PBEsol predicts that Cs3BiSbBr9 (space group P3m1) (+1.12% shear strain between [11-20] and [1-100]) has a directional harmonic mean hole mass ⟨1/m_h*⟩⁻¹ of 1.037 m_0, an E(ε) − E(0) of 0.078 meV per atom and a shear stress σ_s of 0.064 GPa.
PBEsol predicts that ordered In₀.₂₅Ga₀.₇₅P (space group R3m, rhombohedral) ((112̄0) in-plane biaxial strain of +2.4%) has a directional harmonic mean hole mass ⟨1/m_h*⟩⁻¹ of 0.198 m_0, an E(ε) − E(0) of 12.24 meV per atom and a mean in-plane stress σ_∥ (positive = tensile) of 3.817 GPa.
PBEsol predicts that ordered ScGa₀.₅Al₀.₅O₃ (space group Cm, monoclinic) ((100) in-plane biaxial strain of +3.6%) (remark: doubtful) has a directional harmonic mean hole mass ⟨1/m_h*⟩⁻¹ of 2.323 m_0.
LDA predicts that SnGe₂N₄ (space group Imma, orthorhombic) ((001) in-plane biaxial strain of +2%) has a directional harmonic mean hole mass ⟨1/m_h*⟩⁻¹ of 0.731 m_0.
BLYP predicts that ScF3 (space group Pm-3m) (remark: doubtful) has a directional harmonic mean hole mass ⟨1/m_h*⟩⁻¹ of 3.485 m_0.
rev-vdW-DF2 gives GST124 (GeSb₂Te₄) (space group R3m, rhombohedral) (remark: doubtful: the gap is so narrow that the bands may be inverted) a directional harmonic mean hole mass ⟨1/m_h*⟩⁻¹ of 0.096 m_0.
PBEsol gives ScAlO3 (space group R3m) a directional harmonic mean hole mass ⟨1/m_h*⟩⁻¹ of 1.048 m_0.
PBEsol predicts that pyrargyrite Ag3SbS3 (space group R3c) (-2.4% biaxial strain in the (0001) plane) has a directional harmonic mean hole mass ⟨1/m_h*⟩⁻¹ of 0.429 m_0, an E(ε) − E(0) of 1.984 meV per atom and a mean in-plane stress σ_∥ (positive = tensile) of -0.647 GPa.
PBEsol gives ordered Ba₀.₅Sr₀.₅HfO₃ (space group P4/mmm, tetragonal) (+1.2% shear deformation between [110] and [001]) (remark: doubtful) a directional harmonic mean hole mass ⟨1/m_h*⟩⁻¹ of 1.215 m_0.
r2SCAN predicts that Sr₃HfSnO₇ (space group I4mm, tetragonal) has a directional harmonic mean hole mass ⟨1/m_h*⟩⁻¹ of 1.374 m_0.
PBEsol predicts that In4GaAs5 (space group Imm2) (on the lattice of In4GaP5) (remark: doubtful: the gap is so narrow that the bands may be inverted) has a directional harmonic mean hole mass ⟨1/m_h*⟩⁻¹ of 0.051 m_0.
PBEsol+SOC gives Al2SeS (space group Pmn21) a directional harmonic mean hole mass ⟨1/m_h*⟩⁻¹ of 0.888 m_0.
PBE gives a two-dimensional (2D) nanosheet of ordered MoS₁.₅Te₀.₅ a directional harmonic mean hole mass ⟨1/m_h*⟩⁻¹ of 1.401 m_0.
vdW-DF-C09 predicts that ordered Hf₀.₅Zr₀.₅O₂ (space group P4̄m2, tetragonal) (remark: doubtful) has a directional harmonic mean hole mass ⟨1/m_h*⟩⁻¹ of 1.579 m_0.
GFN1-xTB (tight binding) predicts that zinc-blende GeC (space group F-43m) (-0.75% biaxial strain in the (110) plane) has a directional harmonic mean hole mass ⟨1/m_h*⟩⁻¹ of 0.438 m_0, an E(ε) − E(0) of 1.571 meV per atom and a mean in-plane stress σ_∥ (positive = tensile) of -2.737 GPa.
PBE+D3(BJ) predicts that LiPNF (space group R3m, rhombohedral) has a directional harmonic mean hole mass ⟨1/m_h*⟩⁻¹ of 1.579 m_0.
PBE predicts that ordered AgCl₀.₈Br₀.₂ (space group I4/mmm, tetragonal) has a directional harmonic mean hole mass ⟨1/m_h*⟩⁻¹ of 0.587 m_0.
PBE+D3(BJ) gives LiHP₂O₆ (space group R32, rhombohedral) (remark: doubtful) a directional harmonic mean hole mass ⟨1/m_h*⟩⁻¹ of 3.721 m_0.
r2SCAN gives tetragonal potassium hexachlorostannate (space group P4/mnc, tetragonal) (remark: doubtful) a directional harmonic mean hole mass ⟨1/m_h*⟩⁻¹ of 1.574 m_0.
r2SCAN+D3(BJ) predicts that ordered SnPtS₃.₅Se₀.₅ (space group Cm, monoclinic) (+1.5% [100] uniaxial strain) has a directional harmonic mean hole mass ⟨1/m_h*⟩⁻¹ of 1.152 m_0, an E(ε) − E(0) of 0.233 meV per atom and an axial stress under uniaxial loading (tensile positive) of 0.283 GPa.
PBE+D3(BJ) predicts that ordered In₀.₇₅Ga₀.₂₅Te₀.₂₅Se₀.₇₅ (space group Cm, monoclinic) has a directional harmonic mean hole mass ⟨1/m_h*⟩⁻¹ of 0.114 m_0.
LDA (VWN) gives K₃Cl₂Br (space group P3̄m1, trigonal) a directional harmonic mean hole mass ⟨1/m_h*⟩⁻¹ of 1.326 m_0.
r2SCAN gives clinoenstatite (MgSiO3) (space group P21/c) (-0.8% biaxial strain in the (010) plane) (remark: doubtful) a directional harmonic mean hole mass ⟨1/m_h*⟩⁻¹ of 6.133 m_0.
r2SCAN gives Cs₂SnBrClI₄ (space group I4mm, tetragonal) (+3% biaxial strain in (001), no Poisson relaxation) (remark: doubtful) a directional harmonic mean hole mass ⟨1/m_h*⟩⁻¹ of 0.983 m_0.